Calculations on Sn$_2$AlBa$_3$ (Pnma, #62) with r2SCAN meta-GGA yield an orbital-resolved DOS at E$_F$ for Ba 5d (eV⁻¹ per Ba atom) of 0.18, an orbital-resolved DOS at E$_F$ for Al 3p (eV⁻¹ per Al atom) of 0.11, an orbital-resolved DOS at E$_F$ for Sn 5s (eV⁻¹ per Sn atom) of 0.009 and an orbital-resolved DOS at E$_F$ for Sn 5p (eV⁻¹ per Sn atom) of 0.20.

With r2SCAN meta-GGA, we obtain for YSc3 (P63/mmc) a shear modulus μ of 32.7 GPa, a Young's modulus of 80.9 GPa, a Poisson coefficient of 0.24, a crystal density of 3.43 g/cm^3, a bulk modulus of 51.5 GPa and an elastic anisotropy (universal index) of 0.11.